Simulation summary

Compound & Symmetry & Case & Theory & Remark & Result \\
\hline
trigonal CsHgScCl$_{6}$ & P312 & - & r2SCAN & - & formation energy -1.85 eV/atom \\
AsCW$_{3}$ & Cmcm & - & HSE06 & - & formation energy 0.22 eV/atom \\
AgBa$_{2}$O$_{4}$Y & P4/mmm & at 10 GPa & r2SCAN & - & calculated band gap 1.92 eV \\
MnRhZr$_{2}$ & Cmmm & - & AM05 & doubtful: it includes the strain energy of another functional's geometry & formation energy -0.46 eV/atom \\
O$_{6}$Pb$_{3}$Sc$_{2}$ & I4/mmm & - & LDA & - & calculated band gap 1.30 eV \\
Al$_{4}$P$_{4}$SZn & R3m & - & DSH & - & calculated band gap 2.57 eV \\
Cd$_{3}$MgSe$_{6}$Zn$_{2}$ & P3m1 & - & WC & - & hole mass (harmonic mean over directions) 0.275 m_e \\
GeInNbTa & P$\bar{3}$m1 & - & PBEsol & - & density of states within about 0.2 eV of the Fermi level 0.709 states/eV per atom \\
Hg$_{3}$S$_{2}$Te$_{2}$Zn & P3m1 & - & HSE06 & doubtful: the run may have ended in a false, metastable or unconverged electronic or spin state & calculated smallest direct gap 0.156 eV \\
HfSnSe4 & P-3m1 & +2% biaxial strain in the (0001) plane & optB88-vdW & without LO-TO splitting & highest zone-center phonon frequency 237 cm-1 \\
CrMo$_{2}$NPd & P4/mmm & - & MACE-MPA-0 (machine-learned potential) & - & bulk modulus 242 GPa \\
CoPdV$_{6}$ & Pm$\bar{3}$ & - & SevenNet-l3i5 (machine-learned potential) & - & longitudinal speed of sound in a polycrystal 6.272 km/s; transverse speed of sound in a polycrystal 2.763 km/s; elastic Debye temperature 393.5 K \\
C$_{4}$MoNb$_{3}$ & I4/mmm & - & HSE06 & - & lowest optical phonon at the zone centre (negative if imaginary) 147.3 cm⁻¹ \\
Cs$_{3}$S$_{4}$Ta & I$\bar{4}$2m & - & rSCAN & - & hole mass (harmonic mean over directions) 2.436 m_e \\
Ir2AgCu3Al2 & R3m & -2% biaxial strain in the (0001) plane & r2SCAN & - & density of states within about 0.2 eV of the Fermi level 0.410 states/eV per atom; energy relative to the unstrained cell 13.85 meV/atom; mean in-plane stress, positive in tension -8.236 GPa \\
C$_{5}$TaTi$_{4}$ & I4/m & at 5 GPa & PET-OMAD-S (machine-learned potential) & - & volume 9.9 Å³/atom \\